{"formula": "ordered SnAs₀.₂P₀.₈", "sg": "Immm", "xc": "r2SCAN meta-GGA", "volume [Å³/atom]": 21.9}
{"formula": "SrPdZnSn₂", "sg": "P4/nmm", "xc": "r2SCAN meta-GGA", "volume [Å³/atom]": 23.7}